low-density a-InGaZnO₄ (ρ = 5.24 g/cm³), Ga atom (bonded to 4 O at 1.82 to 1.91 Å), defect-free, quenched sample 1 | HSE06 on r2SCAN geometries (remark: such values missed their lab check; a learned potential made the glass) | C_Q(⁷¹Ga): 21.2 MHz